Simulation summary

DFT-PBEsol gives CrAl3 (space group I4/mmm, #139) ([001] axis strained by +2%, remaining dimensions unchanged) (remark: not the ground state) a mean nearest-neighbour distance of 2.681 Å, a d_min(Cr–first shell) of 2.681 Å and a longest Cr–X distance (X = first-shell neighbor) of 2.788 Å.
DFT-HSE06 gives NaBaCoH6 (space group F-43m, #216) ([110]–[001] shear strain: +1.12%) a mean nearest-neighbour distance of 1.798 Å, a d_min(Co–first shell) of 1.547 Å and a longest Co–X distance (X = first-shell neighbor) of 1.548 Å.